* O<sub>2</sub>* → 2 O* on the Si-terminated (112) surface of tetragonal MoSi<sub>2</sub> with 12.1 preadsorbed O atoms per nm², cell cross-section 1.24 nm^2: RPBE//rev-vdW-DF2 (remark: not checked against measurements; the surface itself rearranges; it may split as it lands; the layer rearranges into a higher form than its reference, and a lower one may exist; the layer has a lower arrangement that the search missed; may include a further rebuilding of the surface) reaction energy (each species adsorbed separately) -3.22 eV
* a free-standing (110) film of 8 cation layers cut from polar orthorhombic (Pca21) Hf0.5Zr0.5O2, polar axis c, Hf and Zr in alternate planes, 2×1 cell, bare: r2SCAN+rVV10 (remark: not checked against measurements) surface stress along the cell's 10.12 Å edge (positive if tensile) -2.60 N/m, surface stress perpendicular to the cell's 10.12 Å edge (positive if tensile) 0.74 N/m, magnitude of the shear surface stress along the cell's 10.12 Å edge 0.02 N/m
* the aqueous oxidation of the Si-Si bond of SiH(SiH3)2-SiH3 (a cluster model of silicon) by H2O2 with HCl, 3 further explicit waters, etchant at 1 mol/L, its parts already together, one-step oxidation: ωB97M-V/SMD//B3LYP-D4 (remark: this method missed its lab check) Gibbs energy of the reactant complex relative to the separated reactants (25 °C) 32.5 kJ/mol, Gibbs energy of the transition state relative to the separated reactants (2 Si-O bonds form, Si-Si breaks, O-O breaks and H transfer, 25 °C) 142.9 kJ/mol, Gibbs energy of the product complex relative to the separated reactants (25 °C) -458.6 kJ/mol
* bare Ru(0001) surface, HfCl4 adsorbed on a full inhibitor layer of diethyl disulfide (bound by Et2S2 → 2 C2H5S*; 2.5 per nm²), less one molecule per cell,, simulation cell cross-section 1.57 nm²: optB88-vdW//r2SCAN+rVV10 (remark: not checked against measurements) molecular adsorption energy (negative if bound) -2.71 eV